compound, symmetry, functional, result
ScTaRu2, P4/mmm, r²SCAN, Sc-site Vzz -0.05 ×10²¹ V/m²; asymmetry parameter of the electric field gradient at Sc 0.00; Sc quadrupolar coupling constant CQ (absolute value) 0.251 MHz; highest nuclear quadrupole resonance frequency of scandium 0.054 MHz; Ta-site Vzz 0.16 ×10²¹ V/m²; asymmetry parameter of the electric field gradient at Ta 0.00
ordered K3AuI0.5Cl1.5, "C2/m, No. 12", r2SCAN+rVV10, I-site Vzz -3.74 ×10²¹ V/m²; asymmetry parameter of the electric field gradient at I 0.56; I quadrupolar coupling constant CQ (absolute value) 62.3 MHz; highest nuclear quadrupole resonance frequency of iodine 17.7 MHz
double perovskite Sr2InOsO6, -, r²SCAN, Sr-site Vzz -4.46 ×10²¹ V/m²; asymmetry parameter of the electric field gradient at Sr 0.62; Sr quadrupolar coupling constant CQ (absolute value) 32.9 MHz; highest nuclear quadrupole resonance frequency of strontium 5.32 MHz; In-site Vzz 0.83 ×10²¹ V/m²; asymmetry parameter of the electric field gradient at In 0.57
TiFe5, "Cmmm, No. 65", r²SCAN, Ti-site Vzz 0.40 ×10²¹ V/m²; asymmetry parameter of the electric field gradient at Ti 0.18; Ti quadrupolar coupling constant CQ (absolute value) 2.38 MHz; highest nuclear quadrupole resonance frequency of titanium 0.509 MHz
Fr2NbF6, C2/m, r²SCAN, Fr-site Vzz -4.13 ×10²¹ V/m²; asymmetry parameter of the electric field gradient at Fr 0.60; Nb-site Vzz 13.6 ×10²¹ V/m²; asymmetry parameter of the electric field gradient at Nb 0.57; Nb quadrupolar coupling constant CQ (absolute value) 105 MHz; highest nuclear quadrupole resonance frequency of niobium 17.0 MHz
Co2NiAl3, "P4/mmm, No. 123", r²SCAN, Co-site Vzz -1.03 ×10²¹ V/m²; asymmetry parameter of the electric field gradient at Co 0.13; Co quadrupolar coupling constant CQ (absolute value) 10.5 MHz; highest nuclear quadrupole resonance frequency of cobalt 2.24 MHz; Ni-site Vzz -0.40 ×10²¹ V/m²; asymmetry parameter of the electric field gradient at Ni 0.33
LaPO4, Pnma, r²SCAN, La-site Vzz 12.7 ×10²¹ V/m²; asymmetry parameter of the electric field gradient at La 0.72; La quadrupolar coupling constant CQ (absolute value) 63.3 MHz; highest nuclear quadrupole resonance frequency of lanthanum 12.8 MHz; P-site Vzz 1.51 ×10²¹ V/m²; asymmetry parameter of the electric field gradient at P 0.09
CdGaCrO4, "Imma, No. 74", r2SCAN+U, Cd-site Vzz 0.70 ×10²¹ V/m²; asymmetry parameter of the electric field gradient at Cd 0.78; Ga-site Vzz -3.77 ×10²¹ V/m²; asymmetry parameter of the electric field gradient at Ga 0.02; Ga quadrupolar coupling constant CQ (absolute value) 15.6 MHz; highest nuclear quadrupole resonance frequency of gallium 7.80 MHz